r2SCAN+rVV10 gives Bi₂La₄Ni (No. 139) a plasma energy of 2.15 eV, a root-mean-square Fermi velocity of 2.60 ×10⁵ m/s, a bulk resistivity × electron mean free path of 30.3 ×10⁻¹⁶ Ω m², a plasma frequency along the direction where it is lowest of 2.01 eV, a max. plasma freq. of 2.22 eV and a ρ × λ (best axis) of 29.1 ×10⁻¹⁶ Ω m².
r²SCAN gives GeNaO₅Te (No. 15) a plasma energy of 1.43 eV, a root-mean-square Fermi velocity of 3.90 ×10⁵ m/s, a bulk resistivity × electron mean free path of 99.6 ×10⁻¹⁶ Ω m², a plasma frequency along the direction where it is lowest of 0.63 eV, a max. plasma freq. of 2.24 eV and a ρ × λ (best axis) of 43.8 ×10⁻¹⁶ Ω m².
r²SCAN predicts that Cr₂Ga₆Ti₃ (No. 59) has a plasma energy of 1.77 eV, a root-mean-square Fermi velocity of 1.63 ×10⁵ m/s, a bulk resistivity × electron mean free path of 27.8 ×10⁻¹⁶ Ω m², a plasma frequency along the direction where it is lowest of 1.67 eV, a max. plasma freq. of 1.83 eV and a ρ × λ (best axis) of 25.5 ×10⁻¹⁶ Ω m².
r²SCAN gives MnNaNiTe₃ (No. 11) a plasma energy of 2.33 eV, a root-mean-square Fermi velocity of 3.62 ×10⁵ m/s, a bulk resistivity × electron mean free path of 35.6 ×10⁻¹⁶ Ω m², a plasma frequency along the direction where it is lowest of 1.10 eV, a max. plasma freq. of 3.09 eV and a ρ × λ (best axis) of 21.2 ×10⁻¹⁶ Ω m².
r²SCAN gives AlZn₈ (No. 139) a plasma energy of 10.41 eV, a root-mean-square Fermi velocity of 14.7 ×10⁵ m/s, a bulk resistivity × electron mean free path of 7.03 ×10⁻¹⁶ Ω m², a plasma frequency along the direction where it is lowest of 10.24 eV, a max. plasma freq. of 10.74 eV and a ρ × λ (best axis) of 6.62 ×10⁻¹⁶ Ω m².
r²SCAN gives SrCa10Mg2 (Fmmm) a plasma energy of 3.11 eV, a root-mean-square Fermi velocity of 3.68 ×10⁵ m/s, a bulk resistivity × electron mean free path of 20.6 ×10⁻¹⁶ Ω m², a plasma frequency along the direction where it is lowest of 2.79 eV, a max. plasma freq. of 3.54 eV and a ρ × λ (best axis) of 17.0 ×10⁻¹⁶ Ω m².
r²SCAN gives Ca₃MgO (No. 221) a plasma energy of 3.96 eV, a root-mean-square Fermi velocity of 5.32 ×10⁵ m/s and a bulk resistivity × electron mean free path of 17.1 ×10⁻¹⁶ Ω m².
r2SCAN+rVV10 predicts that Ba3ZnIn (Cmcm) has a plasma energy of 2.60 eV, a root-mean-square Fermi velocity of 4.21 ×10⁵ m/s, a bulk resistivity × electron mean free path of 32.1 ×10⁻¹⁶ Ω m², a plasma frequency along the direction where it is lowest of 1.40 eV, a max. plasma freq. of 3.03 eV and a ρ × λ (best axis) of 23.0 ×10⁻¹⁶ Ω m².